{"formula": "InGaAsP", "sg": "Cc", "xc": "HSE", "enthalpy of formation [eV atom⁻¹]": -0.41}
{"formula": "ZrIr2In", "sg": "I4/mmm", "xc": "r2SCAN+SOC", "volume [Å^3/atom]": 17.1}